Calculated properties

PdScLa$_{2}$O$_{6}$ (space group C2/m) was studied in vdW-DF2 (remark: doubtful: the average over energy may be far from the value at the Fermi level itself, and can even change the other way), where its density of states within about 0.4 eV of the Fermi energy equals 0.249 states/eV per atom.
A neutral Cu-on-Zr antisite (site 2 of 2) in ZrCuGa (space group Imm2) (24-atom cell) was studied in HSE06, where its density of states within about 0.4 eV of the Fermi energy equals 0.469 states/eV per atom.
Mercury at the aluminum position (site 1 of 2) in Al$_{3}$Cu (space group I4/mmm) (1 in every 24 substituted) was studied in r²SCAN, where its density of states within about 0.4 eV of the Fermi energy equals 0.349 states/eV per atom.
A neutral silver vacancy (next to 5 Ag and 7 Pt) in AgPt$_{2}$ (space group P3) (supercell size: 36 atoms) was studied in optB88-vdW, where its density of states within about 0.4 eV of the Fermi energy equals 0.879 states/eV per atom.